Computed values

Task: estimate the HSE06 result for Ga₂SbSe (space group P4/mmm).
Answer: bulk modulus K 66 GPa

Q: What does PET-MAD-S 1.6 (machine-learned potential) give for Cd₂Hg₂ZnTe₅ (space group Cm)?
A: The bulk modulus K is 40 GPa.

Q: What does PBEsol give for InYO₂ (space group R3̄m)?
A: The bulk modulus K is 111 GPa.

Q: What does SevenNet-0 (machine-learned potential) give for Hf₂Nb₃N₄ (space group P3̄m1)?
A: The bulk modulus K is 242 GPa.

Q: What does PBEsol give for Ga₂SSe₂ (space group Imm2)?
A: The bulk modulus K is 33 GPa.

Q: What does PET-OMAD-S (machine-learned potential) give for Au₄SnPbSb₄ (space group C2/m)?
A: The bulk modulus K is 75 GPa.

Task: estimate the LDA result for Ca3HgF8 (space group Pm-3m).
Answer: bulk modulus K 105 GPa

Q: What does PET-OMat-S (machine-learned potential) give for CoNi₅ (space group P6̄m2)?
A: The bulk modulus K is 198 GPa.

Task: estimate the r²SCAN result for BaO (space group P6₃/m).
Answer: bulk modulus K 37 GPa
When BaO (rock salt, Fm-3m) is measured, the bulk modulus is 75.4 GPa (298 K, adiabatic, Hill average of single-crystal constants, ultrasonic pulse).

Task: estimate the r²SCAN result for Mg₄Se₇O (space group R3).
Answer: bulk modulus K 55 GPa

Q: What does MACE-MPA-0 (machine-learned potential) give for Ba₂AlNbO₆ (space group Fm3̄m)?
A: The bulk modulus K is 159 GPa.

Q: What does HSE06 give for CaPtAgGe₂ (space group I4̄m2)?
A: The bulk modulus K is 93 GPa.